Crystal, System, Functional, Remark, Result
N2H4* → 2 NH2* step on Mo(321) bearing an adlayer of 1.2 C6H6/nm², in-plane cell area 1.67 nm², harmonic transition-state theory on r2SCAN+rVV10//rev-vdW-DF2, the same calculation in rev-vdW-DF2 missed its lab check on clean surfaces' barriers; no saddle was found on the path, "log10 of the forward rate constant in s⁻¹ at 200 °C 12.1; log10 of the forward rate constant in s⁻¹ at 300 °C 12.3; log10 of the forward rate constant in s⁻¹ at 400 °C 12.5; log10 of the reverse rate coefficient in s⁻¹ per surface site at 300 °C, for unit coverages of the reacting species -21.7"
a-In–Ga–Zn–O with cation ratio In:Ga:Zn = 10:1:1, "In atom (bonded to 5 O; 2.87 Å from the defect) at interstitial H (charge +1; as a hydroxyl; nearest metals In at 2.8 Å, Zn at 2.8 Å, In at 2.9 Å, Ga at 3.4 Å and In at 3.7 Å)", r2SCAN meta-GGA, "not checked against measurements; a learned potential made the glass; includes a lasting rearrangement of the glass; without the cell's charged background, about 0.2 eV higher per unit of positive charge; with the core hole its sign may differ", initial-state In 1s core-level binding energy shift relative to the In average in the defect-free film 0.03 eV; defect-induced initial-state shift in the In 1s binding energy of the same atom -0.05 eV